With r2SCAN meta-GGA, we obtain for Nb_Hf defect near the interface between amorphous HfO$_2$ and the amorphous SiO$_2$ beneath it (at a depth of 0.2 Å in amorphous HfO$_2$ from interface 2, 7-fold coordinated by O) (remark: one site in one model; not converged with the cell's size; the same calculation in HSE06 missed its lab check) a thermodynamic charge-state transition energy (0/-1) measured from the valence band top of amorphous HfO$_2$ of 3.36 eV.

Calculations on a-HfO$_2$/a-Al$_2$O$_3$ interface with a nearby oxygen vacancy (at a depth of 1.9 Å in amorphous Al$_2$O$_3$ from interface 1, 3-fold coordinated by Al) with r2SCAN meta-GGA (remark: one site in one model; not converged with the cell's size; a lower structure may be missing; the same calculation in HSE06 missed its lab check) yield a thermodynamic charge-state transition energy (+2/0) measured from the valence band top of amorphous HfO$_2$ of 3.12 eV.